Computed values

## 3C-silicon carbide, Zr-on-C substitution (Zr_C), charge +2, Zr relaxed off the site, like an interstitial beside a vacancy
HSE06 results
remark: from a small supercell, whose images affect the defect strongly
distance r(Zr–C) to the 3 nearest C atoms adjacent to Zr or to its site before relaxation: 2.19 Å
spring constant for stretching between zirconium and each of the 3 closest carbon atoms adjacent to it or to its initial position: 10.5 eV/Å²
distance r(Zr–Si) to the 3 nearest Si atoms adjacent to Zr or to its site before relaxation: 2.34 Å
spring constant for stretching between zirconium and each of the 3 closest silicon atoms adjacent to it or to its initial position: 18.8 eV/Å²
distance r(Zr–Si) to the 4th nearest Si (counting atoms neighbouring Zr or its site before relaxation): 2.98 Å
Zr–Si stretching force constant for the 4th nearest Si among the neighbors of Zr and of its initial site: 2.2 eV/Å²

## bare wurtzite ZnO(10-10), ordered monolayer of the phosphonic acid C8H19O3P (R-PO(OH)2 → RPO3H* + H*, R = octyl, H* on a surface anion), 2.39 molecules per nm², 2 per cell
BEEF-vdW on rev-vdW-DF2 geometries results
remark: this kind of calculation missed its lab check; such changes were mostly too negative; protons moved, so the layer isn't quite the equation's product
WF shift vs. uncoated substrate (flat-band vacuum-level step): 0.00 eV

## an isolated pair of neutral Mg and W atoms, lowest electronic state found, the interaction energy over the bare nuclei's repulsion
scalar-relativistic r2SCAN results
remark: not checked against measurements
screening function at r = 0.25 Å: 0.165
screening function at r = 0.3 Å: 0.126
screening function at r = 0.35 Å: 0.0977
screening function at r = 0.4 Å: 0.0776
screening function at r = 0.45 Å: 0.0624
screening function at r = 0.5 Å: 0.0504

## SiF4(a) → SiF3(a) + F(a) on the Mo(110) facet
r2SCAN+rVV10//rev-vdW-DF2 results
remark: not checked against measurements
reaction energy with each species adsorbed separately: -1.08 eV

## gaseous ZnC7H15NS2 in the saturated vapor over solid Zn2(S2CNEt2)2(Et)2, molecular crystal, space group P21/c, 2 formula units per primitive cell
r2SCAN+rVV10//rev-vdW-DF2 results
remark: the same calculation in rev-vdW-DF2 missed its lab check on differences between like compounds; melting and decomposition are ignored
amount fraction at the temperature at which the equilibrium vapour pressure is 1 Torr: 1

## first transition state in the aqueous cleavage of the Si-N bond of SiH2(NH2)-NHSiH3 (a cluster model of hydrogen-rich nitride or polysilazane) by water, 3 further explicit waters, in pure water, associative path; at this point: Si-O forms
B3LYP-D4/C-PCM results
Si-N bond distance (bond to the leaving group): 1.701 Å
imag. freq. (abs. value): 75 1/cm
internuclear distance of the nascent Si–O bond: 2.781 Å
attack angle relative to the bond to the leaving group: 75 degrees

## bare m-HfO2(-111) surface, surface O atom (bonded to H and 2 Hf; 0.1 Å above the adsorbate-free surface's top heavy atom) beside reacted hexafluoroacetylacetone (enol) (split into C5HF6O2 (on Hf) and H (on O)), coverage 0.76 per nm²
r2SCAN ΔSCF on r2SCAN+rVV10 geometries results
remark: its lab check passed, but had no case like this; other products may be lower
BE(O 1s) relative to E_vac of the surface prior to adsorption (single-line experimental calibration): 537.10 eV
O 1s core-level shift with respect to the substrate line: 1.62 eV
initial-state term of ΔE_B(O 1s) relative to the substrate line: 0.45 eV
final-state (screening) contribution to the O 1s binding energy shift from the substrate line: 1.17 eV

## Nb in place of Zr at the 180° domain wall on (010) in polar orthorhombic (Pca21) ZrO2, with the tetragonal pattern reversed and the polar layers in register, which is locally Pbca, charge +1, defect at (0, 0, 0) of the non-polar parent's cell, one defect per 54 Å² of wall, wall moving with oxygen crossing the cation plane
r2SCAN+rVV10 results
remark: not checked against measurements
activation energy for motion of an equal area of pristine domain wall: 0.656 eV

## wurtzite AlN [P63mc], interstitial C, charge +4, C3v symmetry, local vibrational mode: the 2nd highest of 2, mostly of atoms other than the defect's C
PBEsol at r2SCAN's lattice results
wave number within the harmonic approximation: 948 1/cm

## helium–zinc neutral-atom pair in isolation, lowest electronic state found
scalar-relativistic r2SCAN results
E_HOMO at R = 2 Å: -5.69 eV
E_HOMO at R = 2.2 Å: -5.85 eV
E_HOMO at R = 2.4 Å: -5.97 eV
E_HOMO at R = 2.6 Å: -6.06 eV
E_HOMO at R = 2.8 Å: -6.11 eV
E_HOMO at R = 3 Å: -6.15 eV

## initially clean (100) surface of TiN after 1.4 N per nm² have each been replaced by 2 O, reaction N(surface) + O2(g) → 2 O(surface) + 1/2 N2(g), 0.71 nm² cell
r2SCAN+rVV10 results
remark: not checked against measurements; a rebuilt layer, which a real surface needn't reach
mean reaction energy between zero coverage and this coverage: -5.55 eV

## Ga2H2Sr [P-3m1], r2SCAN structure
LAK + Boltzmann transport with a constant relaxation time results
remark: the same calculation in r2SCAN missed its lab check on Hall coefficients for a constant mean free path; its Fermi surface is small, so slight doping could change this greatly; the mean Hall coefficient's sign depends on the scattering that is assumed
ordinary low-field Hall coefficient R_H for B ∥ a at 295 K (negative for electrons): -50.3 ×10⁻¹⁰ m³/C
initial slope dρ_H/dB of the ordinary Hall resistivity at 295 K for B ∥ c (negative if electron-like): 420 ×10⁻¹⁰ m³/C
295 K ordinary Hall coeff. (low field, avg. over directions, − for electrons, + for holes): 106 ×10⁻¹⁰ m³/C